rev-vdW-DF2//r²SCAN+rVV10 gives the reaction MoOF4 → MoOF3* + F* at a full inhibitor layer of bis(dimethylamino)dimethylsilane (bound by SiMe2(NMe2)2 + H* → SiC4H12N* + C2H7N; 2.1 per nm²) on amorphous SiO2 surface with an OH density of 4.1 nm⁻² (in-plane cell area 1.45 nm²) (remark: not checked against measurements; a product has no bond to the surface, and might desorb; one patch of a glass that a learned potential made; the slab has a lower form) an energy of the adsorbed products relative to the separated reactants of -0.55 eV. optB88-vdW//rev-vdW-DF2 gives Co(CO)(NO)(a) → Co(CO)(a) + NO(a), CoAl(110), Al/Co termination (remark: this method puts whole depositions too far uphill) a Δ_rE for separately adsorbed species of 0.40 eV. ωB97M-V//r²SCAN+rVV10 with a CCSD(T) cluster correction gives the reaction Cl* + AsH3 → AsH2* + HCl on Si(100)-(2×1), with one Cl on each dimer atom (1.18 nm² cell) (remark: not checked against measurements) a ΔE_rxn (separated reactants → separated products) of 0.24 eV. optB88-vdW//rev-vdW-DF2 predicts that the reaction N2H4* + I* → NH2NH* + HI* on Mo(321) (remark: not checked against measurements) has a Δ_rE for separately adsorbed species of 1.33 eV. r²SCAN+rVV10 predicts that the reaction La-O + NH3 → La-NH2 + H-O of one molecule with one La-O bond in amorphous-phase LaAlO3 (for cleavage of one typical La–O bond of length 2.59 Å, La center bound to 7 O, departing O bound to 1 Al and 3 La, angles at O of 92°, 99° and 102° to the bond) (remark: this method missed its lab check on reaction energies; a learned potential made the glass; other bonds change too; the search is unsure in glasses with a metal) has a net reaction energy E_rxn (reference: molecule in vacuum and empty glass matrix, negative values favorable) of 1.29 eV. ωB97M-V//r²SCAN+rVV10 predicts that the etch step *TiF2 + HF(g) → *TiF2-F + H (on 1 O) (HF splitting its H-F bond; once the site has reacted with 2 HF) on SrTiO3(001) (tetragonal phase, TiO2 termination, no adsorbates) (1.21 nm² slab cell) (remark: not checked against measurements; other bonds change too; the product isn't quite the equation's; the reference surface relaxed to a lower form) has a ΔE_rxn (separated reactants → product) of -1.95 eV. optB88-vdW//r²SCAN+rVV10 gives the reaction C2H3O2* + H* → AcOH at a full inhibitor layer of acetic acid (bound by AcOH + NH2* → C2H3O2* + NH3; 4.3 per nm²) on a-Si3N4 with 4.3 NH2/nm² and 4.3 NH/nm² (in-plane cell area 1.16 nm²) (remark: r2SCAN+rVV10 missed its lab check on layers' densities and losses; its edge-sharing tetrahedra may be unusually reactive; one patch of a glass that a learned potential made; the slab has a lower form) an energy change of reaction, with the products still adsorbed of 1.94 eV, a reaction energy to the separated products of 4.05 eV and an energy of desorption of the volatile product of 2.12 eV. PBE0-D3(BJ) on r²SCAN+rVV10 geometries predicts that the reaction Si-C + NH3 → Si-NH2 + H-C of one molecule with one Si-C bond in amorphous Si42C10O64 cell representing H-free SiOC with 9 at.% C (at one 1.96 Å bond picked for a low product, with the attacked Si bonded to 3 O and 1 C, and the leaving C to 4 Si at angles of 105°, 106° and 127° to the bond) (remark: the same calculation in r2SCAN+rVV10 missed its lab check on reaction energies; the glass is a bond-switching model) has a net reaction energy E_rxn (reference: molecule in vacuum and empty glass matrix, negative values favorable) of -2.03 eV. r²SCAN+rVV10//rev-vdW-DF2 gives Cl atom transfer from adsorbed MoOCl2 to the Si-terminated (112) surface of tetragonal MoSi2, leaving MoOCl* (remark: this method puts whole depositions too far uphill) a Δ_rE for separately adsorbed species of -0.74 eV. r²SCAN+rVV10//rev-vdW-DF2 predicts that the surface reaction Ta(CH3O)2N(ads) + H(ads) → Ta(CH3O)N(ads) + CH3OH(ads) on N-terminated ε-TaN(10-11) (remark: this method puts whole depositions too far uphill) has a Δ_rE for separately adsorbed species of 2.09 eV. r²SCAN+rVV10//rev-vdW-DF2 predicts that the adsorbate reaction NH* + O* ⟶ OH* + N* on the (111) surface of copper (remark: not checked against measurements) has a Δ_rE for separately adsorbed species of 0.68 eV. HSE06-D3(BJ)//r²SCAN+rVV10 gives the reaction O-H* + MoF6 → O-MoF5* + HF (first ligand exchange) on m-HfO2(-111) surface with mixed hydroxylation, 2.3 bridging and 2.3 terminal OH per nm² (in-plane supercell area 1.31 nm²) (remark: not checked against measurements) a reaction energy ΔE, separated reactants → separated products, at the most favorable site found of -2.32 eV. rev-vdW-DF2 predicts that the dissociation of AlH(hfac)* into AlH* and hfac* on Rh(111) (hfac: hexafluoroacetylacetonate) (remark: this method puts whole depositions too far uphill) has a Δ_rE for separately adsorbed species of 1.37 eV. r²SCAN+rVV10//rev-vdW-DF2 predicts that I abstraction from SiI3N(C(CH3)(NCH3))(CH3)* by the Si-terminated RhSi(011) surface (MnP-type, b < a < c) to give SiI2N(C(CH3)(NCH3))(CH3)* and I* (remark: not checked against measurements; a lower, chelated state may have been missed) has a Δ_rE for separately adsorbed species of -2.12 eV. rev-vdW-DF2 gives the reaction hfac* + CH3CH2OH* → Hhfac* + CH3CH2O* on Ir(111) (Hhfac: hexafluoroacetylacetone (enol), hfac: hexafluoroacetylacetonate) (remark: not checked against measurements) a Δ_rE for separately adsorbed species of 0.07 eV. RPBE//rev-vdW-DF2 gives Ir(CH2CHCH2)3(a) → Ir(CH2CHCH2)2(a) + CH2CHCH2(a), IrAl(110), Al/Ir termination (remark: this method puts whole depositions too far uphill; a bond is so stretched that an adsorbate may be little more than its pieces) a Δ_rE for separately adsorbed species of -1.94 eV.